First-principles data

## amorphous InGaZnO4 of low density (5.53 g/cm³), O atom (neighbours Ga at 1.85 Å (which has 4 O), Zn at 1.87 Å (3 O), Ga at 2.13 Å (5 O), In at 2.28 Å (6 O)), defect-free, quenched sample 3
HSE06 ΔSCF on r²SCAN geometries results
remark: not checked against measurements; a learned potential made the glass
O 1s core-level shift (CLS) from the mean O binding energy in the pristine film: 0.27 eV